DFT results

Task: estimate the r²SCAN result for interstitial H in amorphous InGaZnO4 (cooled at 3 K/ps) (charge +1, as a hydroxyl whose O is bonded to Zn at 2.05 Å, Zn at 2.08 Å, In at 2.34 Å, with the next O 2.37 Å from H) (remark: a learned potential made the glass; this method's wavenumbers just missed their lab check).
Answer: O-H stretching mode frequency (harmonic) 3633 cm⁻¹, interatomic distance of the O–H bond 0.973 Å and Bader charge of H 0.58 e

Q: What does r²SCAN give for H_i in a-In-Ga-Zn-O (In:Ga:Zn = 1:3:6) (defect charge +1, hydroxyl bridging Ga and Zn via its O, with bonds of 1.96 and 2.00 Å respectively, H to next O 1.94 Å) (remark: a learned potential made the glass; this method's wavenumbers just missed their lab check)?
A: The O-H stretching mode frequency (harmonic) is 3528 cm⁻¹, the interatomic distance of the O–H bond is 0.976 Å and the Bader charge of H is 0.59 e.